Simulation summary

Rb3Sc2AlSb3H3 in R3 by r²SCAN+D3(BJ)-ATM -> maximum phonon frequency at Γ (simulation cell) 1622 cm⁻¹, alloy formation enthalpy from the P3m1 parent compounds RbScSbH and RbAlSbH 17.12 meV/atom
ThNa₂As₂ in P3̄m1, biaxially strained by -1.2% in the (112̄0) plane by HSE06 (remark: without LO-TO splitting) -> highest Γ-point phonon frequency 204 cm⁻¹
ordered In₀.₆Al₀.₄P₀.₄Sb₀.₆ in R3m, biaxially strained by -3% in the (0001) plane by PBEsol -> V/N 27.4 Å^3/atom
Y2CuPd in Fm-3m by PET-MAD-S 1.6 (machine-learned potential) -> longitudinal acoustic velocity (polycrystalline average) 4.203 km/s, polycrystalline transverse sound velocity 2.166 km/s, Θ_D (elastic) 261.4 K
trigonal LN, biaxially strained by -1% in the (0001) plane by PBEsol+DMFT -> largest persistent d-electron local moment in the paramagnet 0.000 Bohr magnetons, largest unscreened (instantaneous) d-shell local moment 1.359 Bohr magnetons
Al₂VTi₅C₄ in P3m1 by SevenNet-l3i5 (machine-learned potential) (remark: without LO-TO splitting) -> highest Γ-point phonon frequency 696 cm⁻¹
silver lanthanum molybdate in I4̄, biaxially strained by +1.5% in the (001) plane by DD-RSH-CAM -> theoretical electronic band gap 5.54 eV
ordered LiMg₀.₅Cd₀.₅ in Fm3̄m by PBEsol -> heat of formation -0.18 eV/atom
V2RuNiSn2 in I-42d by r²SCAN -> theoretical electronic band gap 0.30 eV
MgZn2S3 in P3m1, +1% biaxial strain in the (0001) plane by optPBE-vdW -> strain energy E_s 1.593 meV/atom, average in-plane normal stress (+ tensile, − compressive) 1.243 GPa
SnSiC in P3̄m1, uniaxially strained by -3% along [11̄00] by r²SCAN -> minimum optical phonon frequency ω_min at the Γ point (imaginary modes negative) 78.82 cm⁻¹
C54-titanium disilicide, biaxially strained by +1% in the (010) plane by MS2 -> average DOS within approximately ±0.2 eV of the Fermi level 0.359 states/eV per atom